AMSET without the carriers' screening of phonons (r²SCAN's bands fitted to HSE06's, with spin-orbit coupling) gives LuCuTe₂ (P3m1, no. 156) (temperature: 600, bands: hse06, carriers: electrons, doping: 20) an AMSET-calculated thermoelectric power at an electron density of 10²⁰ cm⁻³ and 600 K of -312 μV/K, an n-type PF_max at 600 K calculated with AMSET of 54.1 μW/(cm K²) and a maximum figure of merit zT under electron doping at 600 K using an assumed lattice thermal conductivity of 1.61. DFT-r2SCAN predicts that AgPb2CdO6 (Cmmm) has a formation energy per atom of -0.9 eV per atom. rev-vdW-DF2 predicts that NF₃ (P6₃mc, no. 186) has an average volume per atom of 16 A^3/atom. r²SCAN+D4 predicts that CdGa₂Ge₂Te₂Br₂ (R3̄m, no. 166) has a calculated Kane energy EP of the lowest direct interband transition of 1.46 eV and a calculated optical absorption edge minus bandgap of 0.23 eV. DFT-r2SCAN gives KNa₂B₃O₆ (C2/c, no. 15) (remark: without LO-TO splitting) a highest Γ-point phonon frequency of 1565 1/cm. r²SCAN+rVV10 predicts that AlSb has a formation energy per atom of -0.2 eV per atom. Experiment gives it a formation enthalpy of -50.2 kJ/mol. DFT-r2SCAN predicts that BaIn2 (Imma) has a r2SCAN resistivity of a square wire of width 8 nm at 300 K of 71.4 μΩ·cm. r²SCAN+rVV10 gives AgBaO₂ (Cmcm, no. 63) a formation energy per atom of -1.6 eV per atom. DFT-r2SCAN gives SrLaN₃ (P4/mmm, no. 123) a mass per unit volume of 5.22 g/cm3, a cohesive energy (E_coh) of 4.90 eV per atom and a density of states at the Fermi energy of 0.304 per eV per atom. DFT-r2SCAN gives Ta₆NbGe (Pmm2, no. 25) an average volume per atom of 18 A^3/atom. r²SCAN+rVV10 gives YAgTe₂ (P3m1, no. 156) a calculated smallest direct band-gap energy Eg,dir of 1.96 eV. DFT-r2SCAN gives ScReC2 (R-3m) an average volume per atom of 11 A^3/atom.